First-principles data

According to SevenNet-0 (machine-learned potential), ZrTa2Ga9(1 0 0) in C2/m (13.8 Å film) has a surface energy γ of 0.87 J/m^2.

At the EAM (force field) level, the (110) surface of FeCu3 in P4/mmm (3.6 Å film) shows a surface energy γ of 1.59 J/m^2.

According to PET-OMat-S+D3(BJ) (machine-learned potential), GaAl2N3(11-20) in P3m1 (6.2 Å film) has a surface energy γ of 2.50 J/m^2.

According to PW91, the (010) surface of TiGeO4 in Cmmm (9.6 Å film) (remark: doubtful: it includes the strain energy of another functional's geometry) has a surface energy γ of 0.98 J/m^2.

At the SevenNet-l3i5 (machine-learned potential) level, LaO(1 1 0) in Fm-3m (9.0 Å film) shows a surface energy γ of 0.82 J/m^2.

When Au (Fm-3m) is measured, the mean surface energy is 1.39 J/m² (at the melting point). At the revPBE level, Au(3 1 1) (13.8 Å film) (remark: doubtful: it includes the strain energy of another functional's geometry) shows a surface energy γ of 1.07 J/m^2.

According to GGA-PBEsol, SrH2(1 1 1) in Fm-3m (6.8 Å film) (remark: doubtful: it includes the strain energy of another functional's geometry) has a surface energy γ of 0.35 J/m^2.

At the PBE+rVV10L level, the (001) surface of LuTaO4 in P2/c (5.2 Å film) (remark: doubtful: it includes the strain energy of another functional's geometry) shows a surface energy γ of 1.43 J/m^2.

At the r2SCAN+rVV10 level, the (10-10) surface of MgS in P63mc (10.5 Å film) (remark: doubtful: it includes the strain energy of another functional's geometry) shows a surface energy γ of 1.07 J/m^2.

At the DFT-LDA level, NiCu2(1 1 0) in Fm-3m (7.5 Å film) shows a surface energy γ of 1.70 J/m^2.

According to GGA-PBEsol, CoAs2(0 0 1) in P21/c (5.3 Å film) has a surface energy γ of 1.11 J/m^2.

At the PET-OMat-S (machine-learned potential) level, the (010) surface of Ga3AlN4 in C2/m (6.0 Å film) shows a surface energy γ of 1.77 J/m^2.